A carbon–lanthanum defect pair (C_O–La_Al) in α-Al₂O₃ in R3̄c, no. 167 (charge -1, spin 1/2, about C1 symmetry, nucleus: O with 4 Al at 1.84 to 2.04 Å, 2.68 Å from the atom with the most spin) was studied in PBEsol on HSE06 geometries, where its isotropic hyperfine interaction with the oxygen-17 nucleus equals -21.4 MHz, its uniaxial hyperfine constant b of the oxygen-17 nucleus (A∥ = a + 2b) equals -6.66 MHz, its eQV_zz/h at the ¹⁷O nucleus equals 2.52 MHz and its Voronoi spin population of the atom equals 0.045 electrons.
A nitrogen–nitrogen defect pair (N_O–N_O) in ZrHfO₄ in Pc, no. 7 (polar orthorhombic phase, Hf and Zr in alternate (001) planes, charge +3, spin 1/2, on the O site with 2 Hf and 1 Zr at a mean 2.11 Å and the O site with 2 Hf and 2 Zr at a mean 2.19 Å, about C1 symmetry, nucleus: O with 2 Zr at 1.97 to 2.15 Å and 1 Hf at 2.09 Å, 3.07 Å from the atom with the most spin) was studied in HSE06, where its isotropic hyperfine interaction with the oxygen-17 nucleus equals -2.02 MHz, its uniaxial hyperfine constant b of the oxygen-17 nucleus (A∥ = a + 2b) equals -3.92 MHz, its Voronoi spin population of the atom equals 0.025 electrons and its integrated p spin density inside the atomic PAW sphere equals 0.019 electrons.
Within DD-PBE0 on HSE06 geometries, an indium–scandium defect pair (In_Hf–Sc_Hf) in baddeleyite-type HfO₂ (charge -1, spin 1/2, about C1 symmetry, nucleus: O with 2 Hf at 2.05 to 2.07 Å and 1 Sc at 2.15 Å, 2.4 Å from the atom with the most spin) (remark: a lower, rearranged state exists) is found to have an isotropic hyperfine interaction with the oxygen-17 nucleus of -38.7 MHz, a uniaxial hyperfine constant b of the oxygen-17 nucleus (A∥ = a + 2b) of -35.8 MHz, an eQV_zz/h at the ¹⁷O nucleus of -3.46 MHz and a Voronoi spin population of the atom of 0.218 electrons.
A cobalt-for-zirconium substitution (Co_Zr) in monoclinic ZrO₂ in P2₁/c, no. 14 (charge +2, spin 5/2, about C1 symmetry, nucleus: O with 1 Co at 1.99 Å and 3 Zr at 2.22 to 2.67 Å, 1.99 Å from the atom with the most spin) was studied in r2SCAN on HSE06 geometries (remark: a lower, rearranged state exists; the ground state is unsure; in a test radical the isotropic part was over 25% off the all-electron value), where its isotropic hyperfine interaction with the oxygen-17 nucleus equals -7.79 MHz and its uniaxial hyperfine constant b of the oxygen-17 nucleus (A∥ = a + 2b) equals -3.71 MHz.
Within PBEsol on HSE06 geometries, Be on Ga's site next to Be on Ga's site in beta-Ga2O3 in C2/m (charge -1, spin 1/2, on the Ga site with 4 O at a mean 1.84 Å and the Ga site with 4 O at a mean 1.84 Å, about Cs symmetry, nucleus: O with 2 Be at 1.81 Å and 1 Ga at 2.12 Å, with the most spin) is found to have an isotropic hyperfine interaction with the oxygen-17 nucleus of -34.5 MHz, a uniaxial hyperfine constant b of the oxygen-17 nucleus (A∥ = a + 2b) of -104 MHz, an eQV_zz/h at the ¹⁷O nucleus of -9.14 MHz and a Voronoi spin population of the atom of 0.695 electrons.